Q: What does OFR2 give for orthorhombic ZrGe (#62)?
A: The electronic DOS in a window of about ±0.2 eV centered on the Fermi energy is 0.252 states/eV per atom.

Task: estimate the r²SCAN result for Cd5S3Te2 (C2).
Answer: effective mass of electrons 0.12 m_e

Q: What does MACE-MPA-0+D3(BJ) (machine-learned potential) give for tetragonal NaBa2SbO (#123)?
A: The compression modulus is 42 GPa.

Task: estimate the vdW-DF3-opt1 result for tetragonal ordered ZnSe0.5S0.25Te0.25 (#121).
Answer: hole effective mass (harmonic mean over directions) 0.245 m_e and excess enthalpy over a mechanical mixture of I-42m Zn4Se3Te and I-42m Zn4S3Te -2.606 meV per atom